manganese chromite [F-43m, no. 216], under biaxial strain of -2% in the (001) plane by GGA-PBEsol -> highest spin moment of any atom 3.776 μB, E_strain 5.873 meV per atom, ⟨σ∥⟩ (tension positive) -4.545 GPa
Mo3Fe3In2 [R-3m, no. 166] by MACE-MPA-0 (machine-learned potential) -> compression modulus 151 GPa
Y2ScInN4 [P2/m, no. 10] by GGA-PBEsol -> lowest optical phonon frequency at Γ (imaginary shown as negative) 102.8 cm-1
ZrTiSi2 [Pmn21, no. 31], under biaxial strain of +2.4% in the (001) plane by DFT-LDA -> density of states N(E) averaged over approximately EF ± 0.2 eV 0.306 states/eV per atom
MoVP2I2 [P-6m2, no. 187], under an applied pressure of 0.5 GPa by HSEsol -> highest spin moment of any atom 1.731 μB
Sr2ZrTiO6 [Amm2, no. 38], Amm2 starting geometry by GGA-PBE (remark: without LO-TO splitting) -> maximum zone-center phonon frequency (no LO-TO splitting) 738 cm-1
PbSnSeTe [P4/mmm, no. 123], +2.4% shear, axes [110] and [001] by PET-MAD-S 1.6 (machine-learned potential) -> E_strain 0.578 meV per atom, σ_shear 0.260 GPa
Mn2ZnCuIn8 [P422] by MACE-MPA-0 (machine-learned potential) -> ΔHf 0.0 eV per atom